[r2SCAN meta-GGA] TbCr6Ge6 (Amm2, orthorhombic): formation energy from the elements = -0.19 eV/atom